| compound | space group | system | theory | result | observed |
|---|---|---|---|---|---|
| CaPb2Te3 | No. 71 | +1% strain along [010], no Poisson relaxation | PET-OMat-S (machine-learned potential) | strain-induced change in total energy 0.985 meV/atom; axial stress under uniaxial loading (tensile positive) 0.886 GPa | - |
| B20 GeRu | - | - | r²SCAN | a-axis lattice constant 4.857 Å; ρ 10.07 g/cm^3; average nearest-neighbor distance 2.451 Å; shortest Ru–X distance (X in the first shell) 2.451 Å; longest Ru bond length in the first coordination shell 2.974 Å | a = 4.846 Å (FeSi type, x-ray diffraction) |